Simulation summary

[PET-OMAD-S (machine-learned potential)] cubic Y2PtCu (space group Fm-3m): mean atomic volume = 20 A^3/atom